DFT results

Sr₃CuPtO₆ (space group C2/c) by HSE -> calculated energy band gap 3.29 eV
C₂₀H₁₂N₂O₈ (space group P1̄) by HSE -> calculated energy band gap 2.13 eV